Calculated properties

vacant Si site near the SiO2/4H-SiC interface, SiO2 on both polar faces, 3.8 Å from the SiO2/4H-SiC(000-1) interface (C face, interface 2), on the SiC side, site bonded to 4 C by DFT-r2SCAN (remark: one site in one model; the defect moves or rebonds away from this site; the same calculation in HSE06 missed its lab check) -> +2/+1 trap level above the valence band edge of 4H-SiC 0.85 eV, +1/0 trap level above the valence band edge of 4H-SiC 1.58 eV, 0/-1 trap level above the valence band edge of 4H-SiC 1.30 eV
near-interface V_O at the 4H-SiC(0001)/Al2O3 interface, Al2O3/4H-SiC interface #2 (C-face, (000-1)), 4.3 Å on the amorphous Al2O3 side, bonded to 3 Al by DFT-r2SCAN (remark: one site in one model; a metastable level in HSE06; not converged with the cell's size; a lower structure may be missing; the same calculation in HSE06 missed its lab check) -> +2/+1 trap level above the valence band edge of 4H-SiC 1.02 eV